First-principles data

hybrid DFT (HSE06) gives an O vacancy with added H near the interface of amorphous HfO2 on amorphous SiO2 (1.2 Å into the amorphous HfO2 from interface 1) (remark: one site in one model; a metastable level; the glass itself may hold the carrier; this method missed its lab check) a thermodynamic transition level ε(+1/0) relative to the valence band maximum of amorphous HfO<sub>2</sub> of 4.64 eV.
DFT (r2SCAN) predicts that O vacancy in the vicinity of the a-Al<sub>2</sub>O<sub>3</sub>/a-HfO<sub>2</sub> interface (site with 1 Al and 2 Hf neighbors in amorphous HfO<sub>2</sub>, 1.7 Å away from interface 2) (remark: one site in one model; the glass itself may hold the carrier; includes a wider rearrangement of the stack; the carrier is trapped on other atoms nearby; not converged with the cell's size; the same calculation in HSE06 missed its lab check) has a thermodynamic transition level ε(+1/0) relative to the valence band maximum of amorphous HfO<sub>2</sub> of 4.17 eV.
hybrid DFT (HSE06) gives interstitial Ag atom in the vicinity of the a-HfO<sub>2</sub>/a-In<sub>3</sub>GaZn<sub>2</sub>O<sub>8</sub> interface (0.5 Å into the amorphous In3GaZn2O8 from interface 2, bonded to 4 O at charge +3, bonded to 3 O + 1 Zn at charge +1) (remark: one site in one model; the glass itself may hold the carrier; includes a wider rearrangement of the stack; this method missed its lab check) a thermodynamic transition level ε(+2/+1) relative to the valence band maximum of amorphous HfO<sub>2</sub> of 0.89 eV and a separation between the amorphous HfO<sub>2</sub> conduction-band edge and the +2/+1 trap level, E<sub>C</sub> − E<sub>t</sub> of 4.67 eV.